Simulation summary

rhombohedral Ac2BiPo [No. 166]; r2SCAN; ρ: 8.88 g cm⁻³; decomposition energy (negative if stable): -7 meV atom⁻¹; energy of cohesion: 4.28 eV atom⁻¹; DOS at E_F: 0.44 per eV per atom
orthorhombic F4KLu [No. 63]; r2SCAN; ρ: 4.24 g cm⁻³; energy of cohesion: 5.36 eV atom⁻¹; vs observed: F4KLu (phase not stated): density 5.2 g/cm³